baddeleyite-type HfO2, cobalt replacing hafnium, total magnetic moment 4 μB for q = -1 and 3 μB for q = -2 by HSE -> transition level ε(1−/2−) measured from the VBM 2.18 eV, transition level ε(1−/2−) measured down from the CBM 3.54 eV